Calculated properties

Q: What does r2SCAN meta-GGA give for LaSb3O9 [Cmcm]?
A: The average Bader volume of La is 20.6 Å^3, the average Bader volume of Sb is 8.9 Å^3 and the average Bader volume of O is 13.9 Å^3.

Q: What does r2SCAN meta-GGA give for EuBiO₂(NO₃) [Cm, #8]?
A: The average Bader volume of Eu is 17.1 Å^3, the average Bader volume of Bi is 21.7 Å^3, the average Bader volume of N is 6.1 Å^3 and the average Bader volume of O is 13.5 Å^3.

Q: What does r2SCAN+rVV10 give for Rb₃YAs₂S₈ [P2₁, #4]?
A: The average Bader volume of Rb is 28.0 Å^3, the average Bader volume of Y is 14.8 Å^3, the average Bader volume of As is 13.8 Å^3 and the average Bader volume of S is 32.1 Å^3.

Task: estimate the r2SCAN meta-GGA result for Sc4Pt5Zn [P4/mmm].
Answer: average Bader volume of Sc 9.9 Å^3, average Bader volume of Pt 23.8 Å^3 and average Bader volume of Zn 11.2 Å^3

Q: What does r2SCAN meta-GGA give for intermetallic Ni₃Zn₅ [I4/mmm, #139]?
A: The average Bader volume of Ni is 12.4 Å^3 and the average Bader volume of Zn is 11.9 Å^3.

Task: estimate the r2SCAN meta-GGA result for intermetallic RhPtZn₆ [Pmm2, #25].
Answer: average Bader volume of Rh 17.8 Å^3, average Bader volume of Pt 20.2 Å^3 and average Bader volume of Zn 12.0 Å^3

Task: estimate the r2SCAN meta-GGA result for intermetallic Ni₃Zn [Pmmn, #59].
Answer: average Bader volume of Ni 11.2 Å^3 and average Bader volume of Zn 10.6 Å^3

Q: What does r2SCAN+rVV10 give for intermetallic Mg₈InBi₆ [R3̄, #148]?
A: The average Bader volume of Mg is 8.5 Å^3, the average Bader volume of In is 26.4 Å^3 and the average Bader volume of Bi is 55.0 Å^3.

Q: What does r2SCAN meta-GGA give for Rb3Sc(BO3)2 [P-3m1]?
A: The average Bader volume of Rb is 24.1 Å^3, the average Bader volume of Sc is 8.6 Å^3, the average Bader volume of B is 1.7 Å^3 and the average Bader volume of O is 15.7 Å^3.

Q: What does r2SCAN meta-GGA give for intermetallic CaMg₃Pd [Pnma, #62]?
A: The average Bader volume of Ca is 17.5 Å^3, the average Bader volume of Mg is 15.9 Å^3 and the average Bader volume of Pd is 53.2 Å^3.

Task: estimate the r2SCAN+rVV10 result for rubidium calcium indium chloride (RbCaInCl₆) [P3̄1c, #163].
Answer: average Bader volume of Rb 29.0 Å^3, average Bader volume of Ca 13.2 Å^3, average Bader volume of In 13.6 Å^3 and average Bader volume of Cl 35.2 Å^3

Task: estimate the r2SCAN meta-GGA result for Na6AuF12 [P-1].
Answer: average Bader volume of Na 8.4 Å^3, average Bader volume of Au 11.4 Å^3 and average Bader volume of F 16.1 Å^3

Task: estimate the r2SCAN meta-GGA result for CaNbO₂N [P2₁/c, #14].
Answer: average Bader volume of Ca 11.6 Å^3, average Bader volume of Nb 9.3 Å^3, average Bader volume of O 12.8 Å^3 and average Bader volume of N 14.6 Å^3

Q: What does r2SCAN meta-GGA give for Ag₃B₆O₁₀I [Pnma, #62]?
A: The average Bader volume of Ag is 21.9 Å^3, the average Bader volume of B is 1.4 Å^3, the average Bader volume of O is 14.4 Å^3 and the average Bader volume of I is 43.4 Å^3.

Task: estimate the r2SCAN meta-GGA result for YTi2Co9 [R-3m].
Answer: average Bader volume of Y 13.7 Å^3, average Bader volume of Ti 10.7 Å^3 and average Bader volume of Co 13.4 Å^3

Q: What does r2SCAN+rVV10 give for C₂H₄N₂O₂ [P2₁/c, #14]?
A: The average Bader volume of C is 9.4 Å^3, the average Bader volume of H is 4.0 Å^3, the average Bader volume of O is 15.2 Å^3 and the average Bader volume of N is 11.1 Å^3.

Task: estimate the r2SCAN+U+rVV10 result for Ca₃MnBr₂Cl₆ [C2/m, #12].
Answer: average Bader volume of Ca 13.3 Å^3, average Bader volume of Mn 11.7 Å^3, average Bader volume of Br 39.6 Å^3 and average Bader volume of Cl 32.7 Å^3

Q: What does r2SCAN meta-GGA give for La3Ag2Sn4 [C2/m]?
A: The average Bader volume of La is 24.8 Å^3, the average Bader volume of Ag is 23.6 Å^3 and the average Bader volume of Sn is 31.7 Å^3.

Q: What does r2SCAN meta-GGA give for intermetallic Sc₄MgCuGa₂ [R3̄m, #166]?
A: The average Bader volume of Sc is 12.8 Å^3, the average Bader volume of Mg is 8.7 Å^3, the average Bader volume of Cu is 23.9 Å^3 and the average Bader volume of Ga is 34.0 Å^3.

Task: estimate the r2SCAN+U result for tetragonal spinel Mn₂TiO₄.
Answer: average Bader volume of Mn 10.9 Å^3, average Bader volume of Ti 6.8 Å^3 and average Bader volume of O 13.3 Å^3

Q: What does r2SCAN meta-GGA give for intermetallic Nb₃Mn₈Rh [P3m1, #156]?
A: The average Bader volume of Nb is 15.9 Å^3, the average Bader volume of Mn is 13.2 Å^3 and the average Bader volume of Rh is 19.5 Å^3.

Task: estimate the r2SCAN meta-GGA result for AgAsO4 [C2/c].
Answer: average Bader volume of Ag 16.5 Å^3, average Bader volume of As 7.6 Å^3 and average Bader volume of O 16.0 Å^3

Q: What does r2SCAN meta-GGA give for PbSbO₂Br [Cmcm, #63]?
A: The average Bader volume of Pb is 22.1 Å^3, the average Bader volume of Sb is 19.1 Å^3, the average Bader volume of O is 13.6 Å^3 and the average Bader volume of Br is 32.6 Å^3.

Task: estimate the r2SCAN meta-GGA result for W2C [Pnnm].
Answer: average Bader volume of W 14.1 Å^3 and average Bader volume of C 9.2 Å^3